Computed values

| formula | case | theory | remark | result |
|---|---|---|---|---|
| amorphous AlN | reaction Al-N + NH3 → Al-NH2 + H-N of one molecule with one Al-N bond, at one 1.86 Å bond picked for a low transition state, with the attacked Al bonded to 4 N, and the leaving N to 4 Al at angles of 86°, 107° and 162° to the bond, before the molecule comes | r2SCAN+rVV10 | a learned potential made the glass | Bader charge of the attacked Al 2.39 e; Bader charge of the leaving N -2.41 e |
| amorphous Al2O3 | reaction Al-O + NH3 → Al-NH2 + H-O of one molecule with one Al-O bond, at one 1.83 Å bond picked for a low transition state, with the attacked Al bonded to 5 O, and the leaving O to 3 Al at angles of 118° and 148° to the bond, with the molecule beside it, before it reacts | r2SCAN+rVV10 | a learned potential made the glass; other bonds change too | Bader charge of the attacked Al 2.51 e; Bader charge of the leaving O -1.65 e; Bader charge of the molecule's N -1.40 e; Bader charge of the transferred H 0.50 e |
| Al2SiO5 in the amorphous state | reaction Al-O + H2O → Al-OH + H-O of one molecule with one Al-O bond, unreacted molecule adjacent to a 1.92 Å bond picked for a low-energy TS, target Al 5-fold coordinated by O, leaving O 3-fold by Al at 124° and 127° to the bond | r2SCAN+rVV10 | a learned potential made the glass | Bader charge of the attacked Al 2.53 e; Bader charge of the leaving O -1.66 e; Bader charge of the molecule's O -1.36 e; Bader charge of the transferred H 0.65 e |
| Zr2Al2O7 in the amorphous state | reaction Al-O + HF → Al-F + H-O of one molecule with one Al-O bond, at one 1.85 Å bond picked as typical, with the attacked Al bonded to 6 O, and the leaving O to 2 Al and 1 Zr at angles of 111° and 114° to the bond, in the product | r2SCAN+rVV10 | a learned potential made the glass; other bonds change too; the molecule falls apart with no barrier; the attacked bond doesn't fully break | Bader charge of the attacked Al 2.52 e; Bader charge of the leaving O -1.50 e; Bader charge of the molecule's F -0.86 e; Bader charge of the transferred H 0.64 e |